DFT results

Compound	Space group	Case	Functional	Remark	Result
copper cobalt selenide Cu3CoSe4	P-43m, No. 215	-	MACE-MPA-0 (machine-learned potential)	-	Voigt–Reuss–Hill shear modulus 14.33 GPa; modulus of elasticity (Hill average) 36.21 GPa; elastic stiffness coefficient c11 39.67 GPa; elastic stiffness coefficient c12 18.44 GPa; elastic stiffness coefficient c44 17.52 GPa; Poisson's ratio (Voigt–Reuss–Hill average) 0.264
silver zinc gallium sulfide AgZnGaS3	P1, No. 1	-	vdW-DF2	-	volume per atom 23.3 A^3/atom
hafnium nickel antimonide HfNi6Sb	P4/mmm, No. 123	Zr_Hf, 1 in 4	DFT-PBEsol	-	DOS within ~0.4 eV of EF 0.538 states/eV per atom
chalcopyrite CdGeAs2	-	Si_As, 1 in 16	DFT-HSE06	doubtful: it includes the strain energy of another functional's geometry	substitution energy 1.68 eV